Calculated properties

Nb7InGa24 [P4/mmm] | r2SCAN | bulk modulus 121 GPa
10H-CSi [P3m1, #156] | r2SCAN | formation energy -0.29 eV/atom [experimental value: CSi (phase not stated): formation enthalpy -15 kcal/mol (298 K)]
Ga9Gd3Ni2(0 0 1) [Immm, #71] | r2SCAN | surface energy 1.26 J/m2
Cr2V3O12 [Pbcn], (001) surface | PET-MAD | adsorption energy of whole H2 by a learned potential, which relaxed the structures -0.05 eV
O32SnTi7V16 [I-42m, #121] | r²SCAN+U | formation energy -2.60 eV/atom
Li5Nb7S14 [C2/c, #15] | r2SCAN (remark: with most of the surface rearranged) | elongation of the equilibrium shape 1.05 | flatness of the equilibrium shape 2.343 | share of the equilibrium shape on its main form of face 42 % | mean surface energy of the equilibrium shape 0.86 J/m² | formation energy of a 5 nm particle -1.336 eV per atom | sphericity of the equilibrium shape 0.83
BaNi3Si2 [P63/mmc], (0001) surface, no spin | PBEsol | work function 1.85 eV
CLu2Mn2Si2 [C2/m, #12] | r2SCAN | formation energy -0.64 eV/atom